Relaxed structures from a DFT study of Ga on Si's site near the interface of Si3N4 on the polar faces of GaN

They can include metastable forms and reference structures, such as a clean host or a free molecule. Learned potentials proposed many of the starting structures, and made any amorphous part.

A periodic cell (Ga76H21N146Si49, charge +1), relaxed in HSE06:
292
Lattice="11.4786 0 0 -0.4415 11.4701 0 -0.2932 -0.2245 23.9293" pbc="T T T"
H 7.253 10.301 0.035
N 10.146 1.232 0.459
N 0.023 6.644 0.549
N 9.183 4.405 0.689
N 6.994 1.965 0.821
N 6.138 4.983 0.772
N 2.164 8.865 0.834
N 10.533 9.648 0.79
N 4.295 11.091 0.777
N 1.68 0.465 0.915
N 3.863 2.715 0.859
N 0.751 3.584 0.857
N 3.053 5.777 0.907
N 8.304 7.362 0.937
N 5.261 8.079 0.904
N 7.412 10.4 1.024
Ga 8.736 2.5 1.266
Ga 9.221 10.978 1.335
Ga 0.365 1.717 1.376
Ga 5.703 3.177 1.429
Ga 10.941 4.888 1.429
Ga 4.762 6.263 1.425
Ga 1.772 7.038 1.376
Ga 10.128 7.851 1.362
Ga 0.832 10.175 1.391
Ga 6.528 0.27 1.458
Ga 3.405 0.917 1.473
Ga 2.581 4.071 1.475
Ga 7.851 5.566 1.466
Ga 3.917 9.34 1.501
Ga 6.995 8.614 1.574
N 0.35 1.747 3.347
N 8.796 2.508 3.282
N 10.963 4.839 3.349
N 10.106 7.853 3.321
N 9.217 10.941 3.311
N 6.53 0.197 3.41
N 3.473 0.949 3.416
N 5.657 3.264 3.385
N 2.569 4.003 3.416
N 7.876 5.553 3.386
N 4.814 6.317 3.392
N 1.689 7.095 3.357
N 3.908 9.367 3.418
N 0.814 10.134 3.358
N 7 8.613 3.476
Ga 1.679 0.459 3.999
Ga 10.085 1.239 4.006
Ga 7.013 1.996 3.971
Ga 3.903 2.74 4.04
Ga 0.8 3.518 4.008
Ga 9.208 4.271 3.994
Ga 6.105 5.033 4.032
Ga 3.023 5.809 3.989
Ga -0.055 6.606 4.027
Ga 8.351 7.337 4.027
Ga 2.123 8.866 4.027
Ga 10.526 9.652 3.985
Ga 7.452 10.428 4.019
Ga 5.228 8.084 4.067
Ga 4.345 11.156 4.068
N 7.007 1.985 5.941
N 9.214 4.274 5.944
N 10.53 9.648 5.942
N 1.687 0.457 5.967
N 10.092 1.223 5.966
N 3.901 2.742 5.988
N 0.808 3.51 5.961
N 6.114 5.033 5.972
N 3.02 5.805 5.954
N -0.066 6.583 5.971
N 8.343 7.344 5.967
N 5.225 8.094 6
N 2.128 8.876 5.974
N 7.453 10.413 5.969
N 4.342 11.158 6.008
Ga 6.56 0.207 6.608
Ga 3.446 0.964 6.63
Ga 0.379 1.732 6.631
Ga 8.762 2.492 6.595
Ga 5.674 3.243 6.599
Ga 2.576 4.024 6.606
Ga 10.978 4.789 6.599
Ga 7.884 5.553 6.573
Ga 4.782 6.298 6.607
Ga 1.711 7.085 6.6
Ga 10.103 7.878 6.608
Ga 7.003 8.623 6.584
Ga 3.893 9.369 6.62
Ga 0.808 10.151 6.628
Ga 9.215 10.91 6.618
N 8.76 2.493 8.547
N 7.88 5.562 8.51
N 1.717 7.084 8.544
N 6.997 8.623 8.528
N 6.548 0.19 8.569
N 3.446 0.962 8.585
N 0.39 1.725 8.604
N 5.667 3.233 8.552
N 2.577 4.015 8.566
N 10.992 4.788 8.551
N 4.787 6.284 8.556
N 10.109 7.901 8.558
N 3.891 9.353 8.559
N 0.817 10.145 8.599
N 9.216 10.905 8.578
Ga 9.205 4.296 9.134
Ga -0.055 6.598 9.145
Ga 8.335 7.351 9.127
Ga 5.234 8.079 9.144
Ga 10.087 1.224 9.2
Ga 6.995 1.974 9.191
Ga 3.897 2.746 9.218
Ga 0.833 3.511 9.244
Ga 6.129 5.013 9.159
Ga 3.012 5.795 9.204
Ga 2.133 8.855 9.226
Ga 7.444 10.392 9.192
Ga 4.32 11.137 9.181
Ga 1.706 0.439 9.288
Ga 10.546 9.675 9.288
N 8.345 7.369 11.043
N 10.067 1.237 11.143
N 9.2 4.332 11.06
N 6.143 4.976 11.114
N -0.059 6.628 11.066
N 5.246 8.039 11.083
N 4.282 11.084 11.12
N 6.995 1.952 11.162
N 3.898 2.749 11.18
N 0.831 3.523 11.245
N 3.005 5.793 11.158
N 2.144 8.825 11.187
N 7.433 10.386 11.164
N 1.719 0.421 11.272
N 10.555 9.734 11.324
Ga 6.48 0.146 11.716
Ga 8.777 2.556 11.702
Ga 10.96 4.861 11.655
Ga 7.875 5.615 11.717
Ga 4.8 6.243 11.701
Ga 10.091 7.889 11.738
Ga 7 8.578 11.706
Ga 3.93 9.272 11.748
Ga 5.672 3.208 11.765
Ga 1.673 7.046 11.819
Ga 3.493 0.951 11.864
Ga 0.354 1.706 11.854
Ga 2.606 4.041 11.915
Ga 9.132 10.992 11.864
Ga 0.926 10.098 12.009
H 0.221 1.526 13.402
H 3.761 1.109 13.452
N 6.119 -0.008 13.554
N 8.945 2.939 13.557
N 10.792 5.187 13.591
N 8.079 5.76 13.636
N 5.009 6.082 13.602
N 9.995 7.8 13.637
N 6.98 8.263 13.598
N 4.053 8.662 13.745
N 2.967 4.245 13.825
N 1.404 7.108 13.751
N 9.037 -0.015 13.945
N 5.585 3.113 13.886
H -0.023 4.522 14.01
N 1.557 9.799 13.973
H 6.559 3.363 14.092
Si 9.151 4.56 14.082
H 4.264 9.596 14.126
Si 8.398 7.4 14.153
Si 5.491 7.596 14.192
Si -0.223 6.819 14.271
Si 4.583 4.628 14.364
H 0.463 2.661 14.479
Si 2.382 8.327 14.488
H 9.336 10.962 14.493
Si 5.631 1.32 14.577
Si 6.974 11.16 14.624
Si 8.851 1.701 14.716
N 0.555 3.406 15.173
N 7.272 1.355 15.291
Si 2.162 3.931 15.303
Si 0.895 10.59 15.268
N 1.528 0.8 15.528
N 9.201 4.318 15.75
N 10.677 10.644 15.696
N 4.663 0.482 15.904
N 10.109 1.832 15.917
N 3.344 2.772 15.895
N 5.688 7.632 15.901
N 8.467 7.84 15.86
N 6.587 10.156 15.927
N -0.385 6.769 16.023
N 4.734 4.824 16.087
Si 10.607 3.457 16.183
N 2.808 8.03 16.177
Si -0.102 0.796 16.312
Si 3.031 1.175 16.277
H 9.038 5.106 16.36
N 1.963 5.252 16.44
Si 7.033 8.566 16.437
Si 9.807 7.569 16.898
Si 4.384 7.931 16.904
N 1.293 10.027 16.905
Si 5.277 10.86 16.913
Si 4.588 3.343 16.991
H 6.445 2.021 17.058
Si 3.478 5.403 17.206
Si 0.487 5.736 17.17
Si -0.359 10.19 17.316
N 4.242 9.582 17.517
N 11.06 4.209 17.625
Si 2.512 9.154 17.596
N 5.724 2.334 17.712
H 6.803 6.035 17.842
N 2.598 1.396 17.922
N 10.318 8.889 17.939
N -0.159 0.299 18.03
N 9.395 6.425 18.094
N 4.087 6.7 18.106
N 6.85 0.098 18.165
N 3.577 4.013 18.208
N 7.06 8.737 18.152
H 2.057 0.661 18.364
H 8.763 2.139 18.598
N 0.594 6.712 18.611
Si 7.925 5.979 18.793
Si 2.696 2.771 18.946
Si 7.35 10.325 18.873
N 9.64 2.194 19.108
Si 10.055 3.874 19.064
Si 5.929 1.251 19.156
N 8.35 4.416 19.335
N 2.123 8.804 19.316
Si 10.312 0.653 19.449
Si 10.552 6.498 19.387
N 8.949 10.629 19.47
Si 10.1 9.283 19.631
Si 6.496 8.103 19.724
Si 4.279 6.28 19.834
N 1.346 3.165 19.905
Si 1.604 7.256 19.937
N 5.026 -0.071 19.977
N 3.811 2.285 20.126
N 10.901 4.972 20.104
N 5.425 4.894 20.187
N 2.212 0.215 20.344
N 2.578 5.877 20.285
N 7.496 6.839 20.251
N 9.876 7.762 20.322
N 4.895 7.908 20.284
N 6.633 9.729 20.322
N 6.392 2.479 20.352
Si 7.113 4.044 20.44
Si 1.734 10.014 20.542
Si 1.137 4.697 20.627
N -0.026 9.852 20.584
Si 3.767 0.703 20.774
Si 4.899 3.348 20.773
Si 4.788 9.719 20.815
Ga 1.085 1.542 21.035
H -0.401 10.66 21.107
N 10.827 0.813 21.154
N 0.676 7.357 21.54
Si 8.678 7.357 21.483
H 0.138 8.221 21.479
N 3.141 9.839 21.676
Si 7.244 10.077 21.928
N 8.301 0.262 22.21
N 7.374 4.285 22.174
N 0.767 4.846 22.336
N 8.182 8.724 22.331
N 4.548 3.604 22.432
N 9.539 6.02 22.371
N 5.519 10.118 22.414
N 4.036 0.911 22.462
Si 9.761 1.227 22.503
N 10.135 3.017 22.534
H 7.504 0.767 22.608
N 1.725 2.363 22.617
H 5.499 6.1 22.567
Si -0.179 6.241 22.659
Si 8.981 4.378 22.842
Si 5.804 4.707 22.953
Si 4.042 10.809 22.953
Si 3.438 2.397 23.064
Si 0.391 3.358 23.059
H 1.934 8.636 23.743
H 10.159 9.404 23.702
H 5.012 7.914 23.817
H 7.958 7.301 23.858

A periodic cell (Ga151H42N292Si99, net moment 1 μB), relaxed in HSE06:
584
Lattice="11.0371 11.4701 0 -11.9201 11.4701 0 -0.2932 -0.2245 23.9293" pbc="T T T"
H -4.237 10.301 0.021
H 7.263 10.304 0.03
N -1.761 12.702 0.444
N 9.699 12.706 0.455
N -0.415 18.102 0.535
N 0.017 6.649 0.555
N -2.299 4.409 0.685
N -2.737 15.876 0.682
N 2.163 8.858 0.842
N -0.945 9.641 0.796
N -7.176 11.09 0.768
N 4.296 11.088 0.779
N -4.923 13.436 0.817
N 6.546 13.437 0.821
N 3.393 14.186 0.837
N 0.319 15.037 0.835
N -5.781 16.454 0.773
N 5.687 16.452 0.762
N 1.719 20.334 0.835
N -1.387 21.114 0.79
N 0.749 3.583 0.851
N 3.054 5.777 0.893
N -3.177 7.361 0.932
N -6.218 8.081 0.898
N 5.263 8.079 0.905
N -10.24 11.916 0.852
N 1.242 11.904 0.862
N -8.062 14.185 0.853
N 2.611 17.25 0.884
N -3.614 18.832 0.931
N -4.064 10.404 1.008
N 7.413 10.402 1.021
Ga -2.252 10.976 1.321
Ga 9.225 10.978 1.328
Ga -3.18 13.972 1.254
Ga 8.293 13.971 1.259
Ga -1.786 19.317 1.349
Ga 0.392 1.693 1.354
Ga -0.538 4.883 1.425
Ga 4.753 6.261 1.42
Ga 1.778 7.031 1.374
Ga -1.353 7.85 1.365
Ga 0.838 10.184 1.398
Ga -5.394 11.742 1.447
Ga -8.545 12.377 1.448
Ga -0.041 13.152 1.362
Ga -6.223 14.645 1.418
Ga 5.245 14.646 1.411
Ga -0.97 16.349 1.412
Ga 4.309 17.734 1.416
Ga 1.335 18.505 1.364
Ga 0.395 21.663 1.39
Ga 2.581 4.078 1.466
Ga -3.636 5.564 1.458
Ga -7.565 9.343 1.49
Ga 3.914 9.338 1.499
Ga 6.082 11.74 1.452
Ga 2.931 12.374 1.456
Ga 2.138 15.556 1.466
Ga -4.069 17.036 1.461
Ga -4.485 8.618 1.562
Ga 6.997 8.615 1.567
N 0.35 1.746 3.337
N -0.518 4.839 3.346
N -1.378 7.851 3.323
N -2.262 10.941 3.301
N 9.217 10.941 3.307
N -0.089 13.215 3.339
N -3.122 13.978 3.272
N 8.352 13.979 3.277
N -0.954 16.306 3.335
N -1.814 19.321 3.313
N 2.568 4.001 3.412
N -3.607 5.552 3.38
N 4.816 6.318 3.391
N 1.687 7.092 3.359
N -7.571 9.367 3.411
N 3.907 9.366 3.417
N 0.811 10.125 3.37
N -5.39 11.667 3.402
N 6.088 11.667 3.406
N -8.447 12.418 3.403
N 3.032 12.42 3.407
N -6.264 14.734 3.377
N 5.209 14.734 3.372
N 2.126 15.473 3.409
N -4.043 17.023 3.382
N 4.372 17.789 3.387
N 1.247 18.564 3.352
N 0.371 21.598 3.363
N -4.479 8.615 3.466
N 7.001 8.614 3.471
Ga 0.799 3.513 3.997
Ga -2.272 4.271 3.987
Ga 3.023 5.806 3.98
Ga -0.056 6.604 4.023
Ga -3.132 7.336 4.021
Ga 2.12 8.863 4.026
Ga -0.952 9.651 3.982
Ga -4.026 10.429 4.009
Ga 7.454 10.429 4.012
Ga -10.241 11.927 3.983
Ga 1.239 11.924 3.986
Ga -1.83 12.709 3.994
Ga 9.648 12.711 3.995
Ga -4.907 13.467 3.957
Ga 6.568 13.468 3.958
Ga -8.02 14.205 4.027
Ga 3.457 14.206 4.03
Ga 0.359 14.983 3.997
Ga -2.708 15.74 3.982
Ga -5.816 16.502 4.023
Ga 5.658 16.502 4.022
Ga 2.58 17.279 3.978
Ga -0.495 18.074 4.016
Ga -3.568 18.808 4.019
Ga 1.678 20.336 4.02
Ga -1.391 21.121 3.979
Ga -6.253 8.086 4.058
Ga 5.228 8.084 4.061
Ga -7.137 11.159 4.055
Ga 4.342 11.159 4.059
N -2.266 4.276 5.938
N 3.021 5.806 5.948
N -0.952 9.648 5.941
N -4.912 13.456 5.931
N 6.565 13.458 5.933
N -2.704 15.746 5.934
N 2.579 17.276 5.946
N -1.392 21.118 5.939
N -1.387 1.225 5.96
N 0.807 3.511 5.955
N -0.068 6.583 5.969
N -3.138 7.343 5.962
N -6.253 8.096 5.993
N 5.227 8.097 5.995
N -9.35 8.876 5.97
N 2.129 8.876 5.974
N -4.025 10.413 5.961
N 7.454 10.415 5.964
N -7.136 11.159 6
N 4.342 11.16 6.002
N -10.234 11.929 5.96
N 1.246 11.928 5.961
N -1.828 12.693 5.957
N -8.018 14.212 5.978
N 3.46 14.214 5.98
N 0.366 14.982 5.953
N -5.804 16.504 5.964
N 5.673 16.503 5.964
N -0.508 18.053 5.963
N -3.576 18.816 5.96
Ga 0.379 1.732 6.623
Ga -2.717 2.493 6.588
Ga 2.576 4.024 6.596
Ga -0.501 4.789 6.593
Ga -3.596 5.553 6.568
Ga 4.783 6.3 6.598
Ga 1.712 7.085 6.594
Ga -1.378 7.878 6.605
Ga -4.476 8.624 6.579
Ga 7.004 8.626 6.578
Ga -7.585 9.371 6.612
Ga 3.894 9.372 6.613
Ga -10.67 10.153 6.62
Ga 0.808 10.152 6.62
Ga -2.264 10.912 6.611
Ga 9.216 10.912 6.612
Ga -5.361 11.678 6.597
Ga 6.118 11.68 6.601
Ga -8.475 12.435 6.62
Ga 3.004 12.436 6.622
Ga -0.062 13.203 6.621
Ga -3.157 13.963 6.584
Ga -6.246 14.713 6.588
Ga 5.231 14.714 6.593
Ga 2.134 15.495 6.598
Ga -0.941 16.26 6.591
Ga -4.035 17.024 6.564
Ga 4.341 17.77 6.599
Ga 1.27 18.556 6.593
Ga -1.816 19.349 6.602
N -2.719 2.496 8.541
N -0.487 4.79 8.546
N -3.598 5.563 8.506
N -6.69 6.287 8.548
N 4.789 6.289 8.546
N 1.716 7.087 8.536
N -4.482 8.624 8.523
N 6.998 8.628 8.522
N -3.161 13.967 8.537
N -6.252 14.706 8.541
N 5.226 14.706 8.545
N -0.928 16.261 8.543
N -4.038 17.036 8.501
N 1.276 18.558 8.536
N 0.39 1.727 8.598
N 2.578 4.018 8.555
N -1.371 7.902 8.555
N -7.586 9.355 8.553
N 3.892 9.357 8.552
N -10.661 10.148 8.593
N 0.815 10.147 8.591
N -2.265 10.908 8.572
N 9.216 10.909 8.574
N -5.372 11.662 8.56
N 6.108 11.665 8.563
N -8.474 12.435 8.576
N 3.005 12.436 8.577
N -0.053 13.198 8.594
N 2.136 15.489 8.557
N -1.81 19.375 8.553
Ga -2.273 4.298 9.132
Ga -0.054 6.599 9.14
Ga -3.144 7.352 9.125
Ga -6.244 8.08 9.142
Ga 5.235 8.083 9.137
Ga -2.714 15.77 9.126
Ga -0.495 18.071 9.139
Ga -3.584 18.825 9.12
Ga -1.391 1.228 9.197
Ga 0.835 3.514 9.238
Ga -5.35 5.016 9.159
Ga 3.014 5.799 9.195
Ga -9.345 8.858 9.223
Ga 2.134 8.858 9.219
Ga -4.035 10.394 9.187
Ga 7.445 10.398 9.19
Ga -7.159 11.139 9.174
Ga 4.32 11.141 9.176
Ga -1.833 12.697 9.191
Ga -4.926 13.447 9.183
Ga 6.553 13.449 9.19
Ga -8.022 14.22 9.21
Ga 3.456 14.22 9.214
Ga 0.392 14.984 9.238
Ga -5.79 16.487 9.151
Ga 2.572 17.27 9.199
Ga -0.933 9.677 9.283
Ga -10.212 11.912 9.283
Ga 1.265 11.912 9.278
Ga -1.372 21.149 9.285
N -3.132 7.37 11.041
N -3.573 18.845 11.036
N -1.41 1.241 11.139
N -2.276 4.335 11.057
N -5.334 4.979 11.111
N 3.008 5.802 11.141
N -0.057 6.631 11.06
N -6.23 8.041 11.08
N 5.249 8.047 11.074
N -7.197 11.086 11.111
N 4.283 11.09 11.113
N -1.856 12.71 11.131
N -2.72 15.807 11.051
N -5.775 16.451 11.101
N 2.565 17.271 11.146
N -0.5 18.102 11.059
N 0.833 3.527 11.235
N -9.332 8.831 11.182
N 2.146 8.83 11.176
N -4.047 10.387 11.158
N 7.434 10.393 11.161
N -4.925 13.426 11.151
N 6.555 13.43 11.159
N -8.021 14.225 11.167
N 3.456 14.225 11.17
N 0.388 14.997 11.234
N -0.925 9.737 11.318
N -10.196 11.895 11.268
N 1.276 11.894 11.257
N -1.363 21.21 11.321
Ga -2.701 2.56 11.704
Ga -0.514 4.863 11.652
Ga -3.603 5.614 11.72
Ga -6.679 6.244 11.707
Ga 4.801 6.25 11.693
Ga -1.385 7.891 11.735
Ga -4.478 8.579 11.707
Ga 7.002 8.584 11.702
Ga -7.545 9.275 11.749
Ga 3.932 9.279 11.743
Ga -5.44 11.621 11.71
Ga 6.038 11.626 11.718
Ga -3.145 14.031 11.692
Ga -0.958 16.334 11.65
Ga -4.047 17.09 11.711
Ga -1.828 19.364 11.734
Ga 0.358 1.712 11.849
Ga 1.678 7.05 11.814
Ga -0.087 13.18 11.841
Ga -6.249 14.684 11.764
Ga 5.226 14.683 11.774
Ga 1.234 18.519 11.818
Ga 2.609 4.052 11.916
Ga -2.35 10.998 11.859
Ga 9.133 10.998 11.865
Ga -8.421 12.431 11.854
Ga 3.049 12.429 11.858
Ga 2.164 15.52 11.921
Ga -10.547 10.102 12.014
Ga 0.929 10.103 12.001
H 0.223 1.526 13.394
H -8.131 12.595 13.446
H 3.297 12.576 13.441
H -0.23 12.986 13.385
N -5.814 11.461 13.543
N -2.977 14.415 13.545
N -2.522 2.942 13.558
N -0.67 5.186 13.589
N -3.385 5.757 13.637
N -6.461 6.082 13.603
N 5.02 6.096 13.586
N -1.479 7.8 13.633
N -4.492 8.258 13.596
N 6.984 8.273 13.592
N 5.675 11.481 13.553
N -1.124 16.661 13.584
N -3.836 17.238 13.627
N -1.927 19.278 13.631
N 1.404 7.124 13.739
N -7.419 8.663 13.743
N 4.056 8.674 13.736
N 0.954 18.598 13.741
N 2.96 4.273 13.794
N 2.504 15.74 13.8
N -2.897 11.463 13.932
N 8.594 11.463 13.947
N -6.337 14.592 13.855
N 5.136 14.591 13.874
H -0.004 4.523 14.008
N -9.909 9.812 13.972
N 1.563 9.81 13.954
H -0.46 15.997 14.006
Si -2.31 4.561 14.086
H -7.21 9.596 14.127
H 4.265 9.607 14.121
H -5.366 14.836 14.078
H 6.104 14.85 14.092
Si -2.767 16.036 14.073
Si -3.522 18.877 14.149
Si -3.074 7.397 14.151
Si -5.982 7.59 14.193
Si 5.493 7.603 14.184
Si -0.212 6.822 14.265
Si -7.352 16.111 14.336
Si -0.664 18.297 14.264
Si 4.107 16.103 14.36
H 0.476 2.647 14.481
Si 2.382 8.336 14.477
H -2.158 10.97 14.482
H 9.331 10.966 14.495
H 0.009 14.119 14.459
Si 1.942 19.801 14.483
Si -4.52 11.17 14.615
Si 6.968 11.177 14.625
Si -6.327 12.79 14.563
Si 5.176 12.804 14.586
Si -3.085 13.179 14.705
Si 8.412 13.179 14.722
N 0.577 3.397 15.168
Si 0.893 10.593 15.246
N 0.109 14.86 15.155
Si 2.199 3.908 15.271
Si -10.575 10.592 15.272
N -4.667 12.834 15.272
N 6.829 12.84 15.292
Si 1.731 15.372 15.271
N -10.393 12.27 15.527
N 1.079 12.269 15.506
N -0.809 10.642 15.67
N -2.72 15.785 15.738
N -1.236 22.108 15.698
N -2.244 4.322 15.754
N -8.528 14.21 15.843
N 2.923 14.205 15.845
N -1.36 1.833 15.916
N -5.78 7.631 15.904
N 5.686 7.647 15.894
N -3.004 7.837 15.858
N -4.889 10.157 15.916
N 6.592 10.169 15.928
N -7.26 11.921 15.902
N 4.221 11.936 15.898
N -1.824 13.298 15.904
N -3.457 19.316 15.857
N -0.374 6.768 16.019
N -0.838 18.237 16.012
N -7.184 16.301 16.061
N 4.255 16.292 16.09
Si -0.84 3.452 16.181
N -8.667 8.029 16.17
N 2.804 8.041 16.168
Si -1.312 14.92 16.166
Si -0.096 0.79 16.314
Si -0.542 12.268 16.277
Si -8.889 12.649 16.278
Si 2.58 12.643 16.275
H -2.41 5.108 16.366
N 1.978 5.241 16.418
Si -4.436 8.572 16.432
Si 7.032 8.578 16.433
H -2.88 16.57 16.353
N 1.5 16.711 16.405
Si -1.664 7.564 16.896
Si -7.095 7.912 16.901
Si 4.378 7.94 16.896
N -10.179 10.022 16.912
N 1.282 10.022 16.883
Si -6.203 10.847 16.908
Si 5.273 10.868 16.912
Si -2.117 19.038 16.896
H -5.488 13.476 17.018
Si -7.335 14.808 16.953
Si 4.088 14.801 16.983
H 5.968 13.512 17.068
Si 3.493 5.401 17.183
Si 0.519 5.744 17.162
Si 2.996 16.852 17.205
Si 0.039 17.2 17.153
Si -0.368 10.19 17.289
Si -0.795 21.656 17.32
N -7.224 9.562 17.526
N 4.24 9.586 17.514
N -0.382 4.194 17.635
Si -8.961 9.14 17.599
Si 2.51 9.171 17.586
N -0.866 15.665 17.612
N -6.187 13.81 17.687
N 5.241 13.815 17.719
H -4.659 6.038 17.84
H -5.117 17.509 17.831
N -1.171 8.899 17.93
N 2.149 12.816 17.922
N -9.309 12.865 17.921
N -1.607 20.358 17.935
N -0.162 0.296 18.029
N -0.591 11.774 17.997
N -2.067 6.41 18.088
N 4.079 6.707 18.096
N 7.055 8.749 18.148
N -4.386 8.752 18.146
N -2.528 17.885 18.086
N 3.625 18.154 18.1
N 3.59 4.022 18.188
N -5.045 11.572 18.151
N 6.393 11.582 18.173
N 3.054 15.462 18.202
H 1.599 12.077 18.331
H -9.71 12.102 18.454
N 0.615 6.736 18.599
H -3.144 13.586 18.579
H 8.318 13.613 18.631
N 0.15 18.184 18.588
Si -3.543 5.985 18.799
Si -4.001 17.454 18.789
Si -4.1 10.341 18.868
Si 7.345 10.339 18.871
Si 2.233 14.188 18.938
Si -9.199 14.251 18.884
Si -1.875 15.346 19.05
N -1.826 2.197 19.114
Si -1.423 3.879 19.064
Si -5.961 12.734 19.125
N -2.284 13.661 19.115
Si 5.454 12.739 19.154
N -3.117 4.422 19.348
N -9.347 8.784 19.32
N 2.105 8.866 19.321
N -3.583 15.887 19.335
Si -0.904 6.501 19.376
Si -1.556 12.146 19.418
Si 9.874 12.116 19.447
Si -1.364 17.961 19.377
N 8.948 10.626 19.472
N -2.497 10.659 19.494
Si -1.369 9.287 19.629
Si -1.817 20.741 19.633
Si -4.975 8.113 19.712
Si 6.489 8.117 19.718
Si 4.278 6.298 19.826
Si 3.838 17.735 19.821
N 1.382 3.19 19.927
Si 1.604 7.302 19.938
Si 1.159 18.696 19.926
N 4.529 11.395 19.956
N -6.899 11.455 19.95
N 0.859 14.49 19.963
N -0.538 4.964 20.092
N 3.377 13.755 20.119
N -1.003 16.424 20.079
N -3.976 6.853 20.245
N -8.231 13.822 20.202
N -6.511 16.389 20.194
N 4.99 16.365 20.177
N -4.438 18.317 20.241
N 2.578 5.916 20.3
N -1.581 7.764 20.309
N -6.576 7.913 20.265
N 4.882 7.929 20.272
N -4.839 9.746 20.306
N 6.619 9.745 20.315
N -5.582 13.968 20.335
N 2.124 17.303 20.265
N -2.041 19.22 20.315
Si -4.367 4.035 20.442
N -9.704 11.673 20.353
N 5.956 13.943 20.361
Si -4.835 15.528 20.433
Si -9.733 10 20.544
N 1.694 11.793 20.501
N -0.031 9.889 20.578
Si 1.712 10.073 20.572
Si 0.678 16.112 20.61
N -0.458 21.314 20.573
Si 1.16 4.768 20.666
Si -6.683 9.736 20.803
Si 4.769 9.734 20.801
Si -8.159 12.197 20.777
Si 3.328 12.197 20.802
Si 4.456 14.827 20.756
Si -7.059 14.855 20.772
Ga 1.088 1.476 21.1
H -0.395 10.696 21.099
N -0.933 12.404 21.133
Si 0.686 13.07 21.051
H -0.833 22.116 21.098
N -0.66 0.808 21.16
Si -2.787 7.371 21.465
N 0.683 7.38 21.549
H 0.127 8.232 21.483
Si -3.244 18.829 21.467
N 0.248 18.809 21.533
H -0.291 19.673 21.473
N -8.308 9.844 21.665
N 3.122 9.884 21.665
Si -4.21 10.096 21.905
Si 7.234 10.079 21.919
N -3.548 11.753 22.144
N -4.11 4.293 22.176
N 7.851 11.734 22.208
N -4.555 15.756 22.169
N -3.272 8.746 22.31
N 8.174 8.725 22.317
N 0.327 16.291 22.319
N 0.763 4.875 22.353
N -1.94 6.031 22.363
N 5.505 10.12 22.404
N -5.933 10.161 22.394
N -7.38 15.1 22.437
N 4.078 15.094 22.414
N -2.383 17.487 22.36
Si -1.727 1.233 22.507
N -1.347 3.027 22.526
H -4.348 12.284 22.502
N -7.882 12.395 22.462
N 3.627 12.4 22.477
Si -2.112 12.725 22.504
N 1.231 13.767 22.537
N -1.798 14.496 22.525
N 1.73 2.412 22.586
H -5.984 6.109 22.559
H 5.513 6.115 22.575
H 7.05 12.244 22.59
Si -0.616 17.696 22.637
Si -0.187 6.264 22.667
Si -2.501 4.386 22.838
Si -2.951 15.858 22.835
Si -7.425 10.825 22.943
Si 5.348 16.183 22.94
Si 4.038 10.817 22.958
Si 2.984 13.87 23.046
Si -0.064 14.816 23.044
Si -6.12 16.186 22.953
Si 0.394 3.373 23.052
Si -8.491 13.884 23.056
H -1.309 9.397 23.707
H 1.485 20.111 23.745
H -1.749 20.879 23.701
H -6.472 7.909 23.81
H 5.012 7.912 23.817
H 1.925 8.635 23.752
H -3.515 7.29 23.852
H -3.961 18.769 23.852
